S on N's site with added H near the interface of SiO2 on the polar faces of GaN, Ga-face GaN(0001)/SiO2, interface no. 1, 3.9 Å on the GaN side by r2SCAN (remark: one site in one model; the same calculation in HSE06 missed its lab check) -> +2/0 CTL relative to the GaN VBM 2.03 eV
amorphous GaZnO_x (Ga/Zn = 1/2), O atom (bonded to 1 Ga and 2 Zn; 3.36 Å from the defect) at an O vacancy (charge +2; the missing O was bonded to 3 Zn; nearest metals Zn at 2.1 Å, Zn at 2.7 Å, Zn at 2.7 Å, Ga at 3.2 Å and Zn at 3.3 Å) by HSE06 on r2SCAN geometries (remark: such values missed their lab check; a learned potential made the glass; includes a lasting rearrangement of the glass) -> ¹⁷O quadrupolar coupling constant C_Q 6.37 MHz
β-Si3N4, complex formed by a Hf substitutional on Si and a N monovacancy, charge -2, spin 1/2, on the N site with 3 Si at a mean 1.74 Å, about Cs symmetry, nucleus: Si with 4 N at 1.68 to 1.75 Å, 3.29 Å from the atom with the most spin by HSE06 -> ∫(ρ↑ − ρ↓) dV over the atom's Voronoi cell 0.008 electrons, site-projected net spin of s character (PAW sphere) 0.004 electrons, p contribution to the site's PAW-sphere spin magnetisation 0.004 electrons
Al(CH3)2 adsorbed on Al-terminated RuAl(100) precovered with 1.9 chd per nm², 1.61 nm² cell, chd: 1,3-cyclohexadiene by rev-vdW-DF2 (remark: this method missed its lab check on clean surfaces; the program warned about an electronic state; the clean surface's cell may differ in width) -> change in adsorbate binding energy from the clean surface (positive = weakened, negative = strengthened) -0.26 eV
alpha-quartz SiO2 (P3221), As on Si's site next to Sn on Si's site, charge 0, spin 1/2, about C1 symmetry, nucleus: Si with 4 O at 1.61 to 1.62 Å, 3.15 Å from the atom with the most spin by PBEsol on HSE06 geometries (remark: this charge is never the stable one) -> ∫(ρ↑ − ρ↓) dV over the atom's Voronoi cell 0.011 electrons
bare Au(100) following fluorine adsorption, 3.0 × 10¹⁴ cm⁻² F added, surface unit cell of 1.34 nm² by r2SCAN+rVV10 -> avg. Bader partial charge prior to modification, surface Au binding 1 added F -0.05 e, mean Bader charge of surface Au bonded to 1 added F, after modification 0.22 e, dbb(Au–Au), mean over intact back bonds, before modification, surface Au bonded to 1 added F 2.891 Å, mean Au–Au back-bond length after modification, intact back bonds of surface Au bonded to 1 added F 2.951 Å
reaction Hf(CpH)* → Hf* + CpH* on Hf/N-terminated HfN(100) by rev-vdW-DF2 (remark: DFT didn't follow the whole path) -> length of the breaking Hf-C bond in the transition state 4.43 Å, magnitude of the TS imaginary frequency with the slab atoms held fixed 13 1/cm, net Bader charge of the adsorbate at the transition state -0.53 e, ΔE_ZPE‡ for the forward reaction -0.03 eV
amorphous In-Ga-Zn oxide (In:Ga:Zn = 3:1:1), O atom (bonded to 2 In, 1 Ga and 1 Zn; 2.56 Å from the defect) at an O vacancy holding one H (charge +1; as H on metal; the missing O was bonded to 2 In and 1 Ga; nearest metals Ga at 1.8 Å, In at 2.1 Å, In at 2.6 Å, In at 3.2 Å and In at 3.7 Å) by r2SCAN (remark: not checked against measurements; a learned potential made the glass; without the cell's charged background, about 0.2 eV higher per unit of positive charge; with the core hole its sign may differ) -> initial-state O 1s core-level shift (CLS) from the mean O binding energy in the defect-free film 0.50 eV, O 1s BE shift (initial state only, same atom, defective minus pristine) -0.01 eV
beta-Ga2O3 (C2/m), complex formed by a Hf substitutional on Ga and an O monovacancy, on the 6-fold O-coordinated Ga site (mean Ga–O 2.00 Å) and the 4-fold Ga-coordinated O site (mean O–Ga 2.01 Å), magnetic moment 1 μB in the +2 charge state and 0 μB in the +1 state, metastable configuration for charges +2 and +1 by HISS (remark: one charge is never the lowest (negative U); the pair isn't bound at some charges; such values missed their lab check) -> photon energy of vertical emission on electron capture at charge +2, if radiative 1.04 eV, vertical absorption energy for exciting an electron from the defect at charge +1 to the conduction band 3.75 eV
reactant complex of the gas-phase insertion Al(CH3CH(CH3)O)(CH3)2 + GeH2 → Al(CH3CH(CH3)O)(GeH2CH3)(CH3), total electron spin 0 by PBE0-D3(BJ)//ωB97X-D3(BJ) (remark: not checked against measurements) -> H_rel (298 K, separated reactants as zero) -155.4 kJ mol⁻¹
reaction C2H5* → CH3* + CH2* on Al/Cu-terminated θ-CuAl2(101) by optB88-vdW//rev-vdW-DF2 (remark: the same calculation in rev-vdW-DF2 missed its lab check) -> activation barrier relative to the adsorbed reactant 1.99 eV
Ni_3 on clean rutile TiO2(110), lowest-energy 2D structure, lying flat by r2SCAN+rVV10 (remark: depends on the slab's thickness) -> closest Ni···Ni contact within the cluster 2.29 Å, d_min(O_surf) 1.95 Å, net Bader charge of the cluster 1.14 e, total Hirshfeld spin moment of the cluster 3.1 Bohr magnetons, cluster–support adhesion energy, E_adh (gas-phase cluster fixed in the adsorbed geometry as reference, positive for binding) 5.08 eV
AlCl adsorbate on Ni2Al3(10-11), Al-terminated by r2SCAN+rVV10//rev-vdW-DF2 (remark: the same calculation in rev-vdW-DF2 missed its lab check on binding energies) -> adsorption Gibbs free energy ΔG_ads(T, p) at T = 200 °C and p = 10 Pa, harmonic approximation -1.43 eV, adsorption Gibbs free energy ΔG_ads(T, p) at T = 300 °C and p = 10 Pa, harmonic approximation -1.20 eV, adsorption Gibbs free energy ΔG_ads(T, p) at T = 400 °C and p = 10 Pa, harmonic approximation -0.96 eV
hexagonal wurtzite Al0.67Sc0.33N with a cation-site Zn fraction of 2.08% and an anion-site O fraction of 2.08%, stress-free, single Al31Sc16ZnN47O special quasirandom structure, collective polarization reversal through the hexagonal-BN-like intermediate by r2SCAN+rVV10 (remark: not checked against measurements) -> ΔEsw (switching barrier) 80.8 meV per formula unit, energy offset of the reversed-polarization state from the starting state, without dopant migration 6.2 meV per formula unit
MeCpPtMe3 + clean Al(111) adsorption system, not dissociated, surface concentration 0.91E14 cm-2 by r2SCAN+rVV10 (remark: this method missed its lab check; at best metastable, as a reacted form is lower in r2SCAN+rVV10) -> energy of adsorption, negative when adsorption is favorable -0.61 eV
cleavage of the Si–O bond by H3PO4 in water for the Si(OH)2F-OSi(OH)3 cluster model of SiO2, associative pathway, 6 additional explicit waters, etchant concentration 1 mol/L by LC-ωPBE-D3(BJ)/SMD//B3LYP-D4 (remark: this method missed its lab check; the change with temperature is unreliable) -> log10(k_Eyring/s⁻¹) per bond at 80 °C with 1 mol/L etchant 2.4, log10(k_Eyring/s⁻¹) per bond at 160 °C with 1 mol/L etchant 2.0